DFT results

With PBEsol on HSE06 geometries, we obtain for an O vacancy (charge 0; 1.3 Å into the amorphous SiO2 from the interface at the N face (000-1) of GaN; nearest its centre are Si at 1.3 Å, Si at 1.5 Å and O at 2.2 Å) in a stack of SiO₂ on polar GaN surfaces (remark: atoms' shifts narrowly missed their lab check; one small model of the interface) an initial-state contribution to the defect-induced N 1s binding-energy shift of an atom 2.6 Å from the defect's center of -0.04 eV, an initial-state contribution to the defect-induced O 1s binding-energy shift of an atom 2.7 Å from the defect's center of -0.12 eV, an initial-state contribution to the defect-induced Si 2p binding-energy shift of an atom 2.8 Å from the defect's center of -0.03 eV, a defect-induced initial-state N 1s binding-energy shift for one atom 2.8 Å from the defect center (lower-valued of 2 site types at that distance) of -0.15 eV, an initial-state N 1s core-level shift (CLS) in binding energy due to the defect for a single atom at 2.8 Å from its centre (higher in value of 2 inequivalent sites there) of 0.11 eV and an average initial-state Ga 2p BE shift due to the defect for 2 atoms 3.2 Å from its center of -0.06 eV.
With PBEsol on r2SCAN geometries, we obtain for Cl on N's site (0.9 Å into the electrode from the electrode's outer plane that the polarization points towards; nearest its centre are Cl at 0.0 Å, Ti at 2.3 Å and Ti at 2.3 Å) in a stack of orthorhombic Hf0.5Zr0.5O2 between TiN(111) electrodes with 5.6 more O per nm² (remark: atoms' shifts narrowly missed their lab check; one small model of the interface; the oxide has a head-to-head domain wall) a defect-induced initial-state N 1s binding-energy shift for one atom 3.0 Å from the defect center (lower-valued of 2 site types at that distance) of -0.03 eV, an initial-state N 1s core-level shift (CLS) in binding energy due to the defect for a single atom at 3.0 Å from its centre (higher in value of 2 inequivalent sites there) of 0.12 eV, a defect-induced N 1s core-level binding energy shift (initial-state approximation, mean of 4 atoms at 3.1 Å from the defect centre, lower-valued of 2 groups there) of 0.07 eV, an initial-state N 1s core-level shift (CLS) in binding energy due to the defect for a single atom at 3.1 Å from its centre (higher in value of 2 inequivalent sites there) of 0.15 eV and an initial-state contribution to the defect-induced O 1s binding-energy shift of an atom 3.1 Å from the defect's center of -0.09 eV.
With PBEsol on HSE06 geometries, we obtain for an N vacancy (charge +1; 0.8 Å into the Al0.25Ga0.75N from the interface at the N face (000-1) of Al0.25Ga0.75N; nearest its centre are Si at 1.7 Å, Ga at 1.9 Å and Ga at 2.0 Å) in a stack of Si₃N₄ on polar Al₀.₂₅Ga₀.₇₅N surfaces (remark: atoms' shifts narrowly missed their lab check; one small model of the interface) a defect-induced initial-state N 1s binding-energy shift for one atom 3.3 Å from the defect center (lower-valued of 2 site types at that distance) of 0.53 eV and an initial-state N 1s core-level shift (CLS) in binding energy due to the defect for a single atom at 3.3 Å from its centre (higher in value of 2 inequivalent sites there) of 0.66 eV.
Calculations on a Ga dangling bond (backed by three N) with Si in place of the Ga (charge +2; 1.6 Å into the Al0.25Ga0.75N from the interface at the metal face (0001) of Al0.25Ga0.75N; nearest its centre are Si at 0.0 Å, N at 1.7 Å and N at 1.7 Å) in a stack of SiO₂ on polar Al₀.₂₅Ga₀.₇₅N surfaces with PBEsol on HSE06 geometries (remark: atoms' shifts narrowly missed their lab check; one small model of the interface) yield a defect-induced initial-state N 1s binding-energy shift for one atom 1.7 Å from the defect center (lower-valued of 2 site types at that distance) of 1.34 eV, an initial-state N 1s core-level shift (CLS) in binding energy due to the defect for a single atom at 1.7 Å from its centre (higher in value of 2 inequivalent sites there) of 1.46 eV, an initial-state contribution to the defect-induced N 1s binding-energy shift of an atom 1.8 Å from the defect's center of 1.31 eV, an initial-state contribution to the defect-induced N 1s binding-energy shift of an atom 2.0 Å from the defect's center of 1.53 eV, an initial-state contribution to the defect-induced Ga 2p binding-energy shift of an atom 2.6 Å from the defect's center of 1.26 eV and an initial-state contribution to the defect-induced Al 2p binding-energy shift of an atom 2.6 Å from the defect's center of 1.29 eV.
With PBEsol on HSE06 geometries, we obtain for an N dangling bond (backed by two Si) with added F (charge 0; 3.7 Å into the amorphous Si4O5N2 from the interface; nearest its centre are F at 0.7 Å, N at 0.7 Å and Si at 2.1 Å) in a stack of (001)Si/Si₄O₅N₂ structure (remark: atoms' shifts narrowly missed their lab check; one small model of the interface) an initial-state contribution to the defect-induced N 1s binding-energy shift of an atom 0.7 Å from the defect's center of 1.94 eV, a defect-induced initial-state Si 2p binding-energy shift for one atom 2.1 Å from the defect center (lower-valued of 2 site types at that distance) of 0.12 eV, an initial-state Si 2p core-level shift (CLS) in binding energy due to the defect for a single atom at 2.1 Å from its centre (higher in value of 2 inequivalent sites there) of 0.21 eV, an initial-state contribution to the defect-induced O 1s binding-energy shift of an atom 2.7 Å from the defect's center of 0.08 eV, an initial-state contribution to the defect-induced N 1s binding-energy shift of an atom 2.8 Å from the defect's center of 0.10 eV and an initial-state contribution to the defect-induced N 1s binding-energy shift of an atom 2.9 Å from the defect's center of 0.13 eV.